Simulation summary

Hf3VNi4 in P4/mmm
functional: MACE-MPA-0 (machine-learned potential)
average volume per atom: 15 Å³ per atom